Simulation summary

With r2SCAN, we obtain for the (10$\bar{1}$0) surface plane of Cu$_3$Sn [P6$_3$/mmc] (9.5 Å thick film) (remark: doubtful) a mean density of states in a window of roughly ±0.2 eV centred on E$_F$ of 0.357 states/eV per atom.
Calculations on V4Mo4Cr [I4/mmm] with HSE06 yield a mean density of states in a window of roughly ±0.2 eV centred on E$_F$ of 0.572 states/eV per atom.
Calculations on the (010) surface plane of Y$_3$CoTe [P2$_1$/m] (5.8 Å thick film) with HISS+SOC yield a mean density of states in a window of roughly ±0.2 eV centred on E$_F$ of 0.703 states/eV per atom.
Calculations on the (110) surface plane of Hf$_3$ZrPd$_2$ [P4mm] (9.3 Å thick film) with rev-vdW-DF2 yield a mean density of states in a window of roughly ±0.2 eV centred on E$_F$ of 0.905 states/eV per atom.
With PBEsol, we obtain for the (110) surface of Y5RuIr4 [P4/mmm] (4.8 Å film) (remark: doubtful) a mean density of states in a window of roughly ±0.2 eV centred on E$_F$ of 0.534 states/eV per atom.
Calculations on a (001) film of ZrGa2Al3 (about 12 Å thick (on the ordered crystal's own axes), with Ge for the outermost Al) with HISS yield a mean density of states in a window of roughly ±0.2 eV centred on E$_F$ of 0.333 states/eV per atom.
Calculations on the (110) surface plane of Y$_4$AuAl$_3$ [P4/mmm] (7.6 Å thick film) with TM yield a mean density of states in a window of roughly ±0.2 eV centred on E$_F$ of 0.950 states/eV per atom.
With PBEsol, we obtain for NbRh$_8$ [I4/mmm] a mean density of states in a window of roughly ±0.2 eV centred on E$_F$ of 1.122 states/eV per atom.
Calculations on Pd$_3$AuZn$_4$ [P4/mmm] with BEEF-vdW yield a mean density of states in a window of roughly ±0.2 eV centred on E$_F$ of 0.293 states/eV per atom.
Calculations on a (100)-oriented slab of EuTiO$_3$Cl (with a thickness of about 9 Å) with PBEsol yield a mean density of states in a window of roughly ±0.2 eV centred on E$_F$ of 1.026 states/eV per atom, a spin polarization near E$_F$ of 100 % and a highest spin magnetic moment among all atomic sites of 6.035 μB.
Calculations on TiRu$_3$RhAl$_3$ [P4mm] with r2SCAN-L (remark: doubtful) yield a mean density of states in a window of roughly ±0.2 eV centred on E$_F$ of 0.582 states/eV per atom.
With r2SCAN, we obtain for the (010) surface plane of Ti$_2$VSi$_2$Ge [Cmmm] (8.6 Å thick film) a mean density of states in a window of roughly ±0.2 eV centred on E$_F$ of 0.636 states/eV per atom.